{"formula": "GeVO4", "sg": "Cmmm", "xc": "HSE06", "optical permittivity ε_opt": 5.44, "real part of the refractive index": 2.33, "refractive index anisotropy (Δn)": 0.279, "optical reflectivity at photon energies below E_g": 0.160, "electronic polarizability α_e [Å³ per formula unit]": 8.17}
{"formula": "CaSnF6", "sg": "R-3", "xc": "r2SCAN", "optical permittivity ε_opt": 1.92, "phonon contribution to the static permittivity": 2.75, "real part of the refractive index": 1.38, "refractive index anisotropy (Δn)": 0.005, "optical reflectivity at photon energies below E_g": 0.026, "electronic polarizability α_e [Å³ per formula unit]": 7.65}
{"formula": "MoTeS", "sg": "R3m", "xc": "HSE06", "optical permittivity ε_opt": 14.1, "real part of the refractive index": 3.76, "refractive index anisotropy (Δn)": 1.502, "optical reflectivity at photon energies below E_g": 0.336, "electronic polarizability α_e [Å³ per formula unit]": 12.4}
{"formula": "Zn5Se4S", "sg": "R3m", "xc": "r2SCAN", "optical permittivity ε_opt": 6.21, "phonon contribution to the static permittivity": 3.13, "real part of the refractive index": 2.49, "refractive index anisotropy (Δn)": 0.003, "optical reflectivity at photon energies below E_g": 0.183, "electronic polarizability α_e [Å³ per formula unit]": 33.5}
{"formula": "MgSc2VO6", "sg": "P1", "xc": "r2SCAN+U and HSE06", "optical permittivity ε_opt": 4.30, "phonon contribution to the static permittivity": 14.9, "real part of the refractive index": 2.07, "refractive index anisotropy (Δn)": 0.097, "optical reflectivity at photon energies below E_g": 0.122, "electronic polarizability α_e [Å³ per formula unit]": 13.5}
{"formula": "BaV2F12", "sg": "C2", "xc": "r2SCAN and r2SCAN+rVV10", "optical permittivity ε_opt": 2.50, "phonon contribution to the static permittivity": 3.24, "real part of the refractive index": 1.58, "refractive index anisotropy (Δn)": 0.007, "optical reflectivity at photon energies below E_g": 0.051, "electronic polarizability α_e [Å³ per formula unit]": 16.7}
{"formula": "Sr3Cu2O4F2", "sg": "I4/mmm", "xc": "HSE06", "optical permittivity ε_opt": 3.81, "real part of the refractive index": 1.95, "refractive index anisotropy (Δn)": 0.310, "optical reflectivity at photon energies below E_g": 0.104, "electronic polarizability α_e [Å³ per formula unit]": 17.5}
{"formula": "CaMn4Si5O15", "sg": "P-1", "xc": "r2SCAN+U and HSE06", "optical permittivity ε_opt": 2.95, "phonon contribution to the static permittivity": 5.63, "real part of the refractive index": 1.72, "refractive index anisotropy (Δn)": 0.012, "optical reflectivity at photon energies below E_g": 0.070, "electronic polarizability α_e [Å³ per formula unit]": 27.7, "expt.": "refractive index = 1.729 (rhodonite, at 589 nm, least principal value), size of the birefringence = 0.013 (rhodonite, single crystal)"}
{"formula": "C16H12MnN2O4", "sg": "P-1", "xc": "HSE06", "optical permittivity ε_opt": 3.18, "real part of the refractive index": 1.78, "refractive index anisotropy (Δn)": 0.483, "optical reflectivity at photon energies below E_g": 0.079, "electronic polarizability α_e [Å³ per formula unit]": 32.9}
{"formula": "Al2Ge2O7", "sg": "C2/c", "xc": "HSE06", "optical permittivity ε_opt": 2.88, "real part of the refractive index": 1.70, "refractive index anisotropy (Δn)": 0.021, "optical reflectivity at photon energies below E_g": 0.067, "electronic polarizability α_e [Å³ per formula unit]": 11.6}
{"formula": "α-YSF", "sg": "P4/nmm", "xc": "HSE06", "optical permittivity ε_opt": 5.10, "real part of the refractive index": 2.26, "refractive index anisotropy (Δn)": 0.280, "optical reflectivity at photon energies below E_g": 0.149, "electronic polarizability α_e [Å³ per formula unit]": 6.71}
{"formula": "SnTa2O6", "sg": "C2/m", "xc": "r2SCAN", "remark": "has imaginary modes", "optical permittivity ε_opt": 4.89, "real part of the refractive index": 2.21, "refractive index anisotropy (Δn)": 0.196, "optical reflectivity at photon energies below E_g": 0.142, "electronic polarizability α_e [Å³ per formula unit]": 17.6, "max. polar LO freq. [cm⁻¹]": 842, "expt.": "SnTa2O6 (C2/c): refractive index = 2.418 (at 589 nm, middle principal value)"}
{"formula": "MgInAlSe4", "sg": "I-4", "xc": "r2SCAN and r2SCAN+rVV10", "optical permittivity ε_opt": 5.40, "phonon contribution to the static permittivity": 2.83, "real part of the refractive index": 2.32, "refractive index anisotropy (Δn)": 0.036, "optical reflectivity at photon energies below E_g": 0.159, "electronic polarizability α_e [Å³ per formula unit]": 26.7}
{"formula": "bertrandite Be4Si2O7(OH)2", "xc": "HSE06", "optical permittivity ε_opt": 2.53, "real part of the refractive index": 1.59, "refractive index anisotropy (Δn)": 0.025, "optical reflectivity at photon energies below E_g": 0.052, "electronic polarizability α_e [Å³ per formula unit]": 12.2, "expt.": "refractive index = 1.602 (bertrandite, at 589 nm), size of the birefringence = 0.027 (bertrandite, single crystal)"}
{"formula": "Y3CuSnS7", "sg": "P63", "xc": "r2SCAN", "optical permittivity ε_opt": 7.07, "phonon contribution to the static permittivity": 8.34, "real part of the refractive index": 2.66, "refractive index anisotropy (Δn)": 0.016, "optical reflectivity at photon energies below E_g": 0.206, "electronic polarizability α_e [Å³ per formula unit]": 41.0}
{"formula": "Cu6TaVSe8", "sg": "P-4m2", "xc": "r2SCAN", "optical permittivity ε_opt": 7.15, "phonon contribution to the static permittivity": 0.33, "real part of the refractive index": 2.67, "refractive index anisotropy (Δn)": 0.002, "optical reflectivity at photon energies below E_g": 0.208, "electronic polarizability α_e [Å³ per formula unit]": 57.0}